Computed values

GGA-PBEsol gives Be2Zn4TeS2Se3 (Cm) a ΔH_mix relative to Be2Zn4S3Se3 (P1) and Be2Zn4Te3Se3 (P1) of 27.02 meV per atom.